| formula | space group | case | theory | remark | surface energy σ [J/m2] | experiment |
|---|---|---|---|---|---|---|
| Sr₂Ca₂Zn₃(101̄1) | R3̄m | slab thickness = 8.9 Å | PET-OMat-S (machine-learned potential) | - | 0.47 | - |
| Hf2Nb2CN2 | Imm2 | (010) surface, 8.9 Å film | PET-OMAD-S (machine-learned potential) | - | 1.68 | - |
| LaAu2ZnGa2 | P-3m1 | (11-20) surface, 6.6 Å film | DFT (PBEsol) | - | 1.11 | - |
| Nb₆Mo₅Pt(001) | Immm | slab thickness = 20.3 Å | DFT (r2SCAN) | - | 3.01 | - |
| IrRh₂In₃(010) | Cmmm | slab thickness = 13.1 Å | r²SCAN+SOC | doubtful: it includes the strain energy of another functional's geometry | 1.35 | - |
| palladium(111) | - | slab thickness = 4.5 Å | optB88-vdW | - | 1.64 | Pd (fcc, Fm-3m): mean surface energy 2.1 J/m² |
| tricalcium dinitride(112̄0) | P3̄m1 | slab thickness = 7.7 Å | DFT (r2SCAN) | - | 1.09 | - |
| Y₄N₃(112̄0) | R3̄m | slab thickness = 3.5 Å | hybrid DFT (HSE06) | doubtful: it includes the strain energy of another functional's geometry | 1.11 | - |
| Ti₃Pd₇(100) | C2/m | slab thickness = 20.6 Å | DFT (r2SCAN) | - | 1.98 | - |
| Mo₂GaC MAX phase(101̄0) | P6₃/mmc | slab thickness = 7.9 Å | DFT (r2SCAN) | - | 2.66 | - |
| HfTaSi(100) | P4/nmm | slab thickness = 5.7 Å | DFT (r2SCAN) | - | 2.60 | - |
| In₂GaP₂Sb(010) | Cm | slab thickness = 4.2 Å | DFT (r2SCAN) | - | 0.47 | - |
| TiTaW2 | F-43m | (110) surface, 9.0 Å film | hybrid DFT (HSE06) | doubtful: it includes the strain energy of another functional's geometry | 2.82 | - |
| CsClF₆(112̄0) | R3̄ | slab thickness = 11.8 Å | r²SCAN+SOC | doubtful: it includes the strain energy of another functional's geometry | 0.09 | - |
| Pd₄Cu₃Al₂(101̄1) | P3̄m1 | slab thickness = 9.9 Å | BEEF-vdW | doubtful: it includes the strain energy of another functional's geometry | 1.70 | - |
| Sc2Te3 | Immm | (010) surface, 17.3 Å film | BEEF-vdW | doubtful: it includes the strain energy of another functional's geometry | 0.28 | - |
| ZrPtSi | P63mc | (10-10) surface, 7.3 Å film | HSE12s | doubtful: it includes the strain energy of another functional's geometry | 2.32 | - |
| PtNi₃Al₆(112̄0) | P3m1 | slab thickness = 4.1 Å | SG4 | doubtful: it includes the strain energy of another functional's geometry | 1.89 | - |
| Ba₂Sr₆Au(111) | Fm3̄m | slab thickness = 14.1 Å | PET-OMat-S (machine-learned potential) | - | 0.18 | - |
| Fr₂Tl₃I₅(010) | C2/m | slab thickness = 7.6 Å | PET-MAD-S 1.6 (machine-learned potential) | - | 0.17 | - |
| V₂Ir₃Zn(101) | P4/mmm | slab thickness = 10.7 Å | HSEsol | doubtful: it includes the strain energy of another functional's geometry | 2.73 | - |
| BaAgSn(100) | P4/nmm | slab thickness = 12.2 Å | BEEF-vdW | doubtful: it includes the strain energy of another functional's geometry | 0.54 | - |
| ScZrP2 | P4/mmm | (110) surface, 5.2 Å film | DFT (r2SCAN) | - | 0.86 | - |
| Sc5HfZn6 | Cmmm | (010) surface, 20.9 Å film | WC | doubtful: it includes the strain energy of another functional's geometry | 1.71 | - |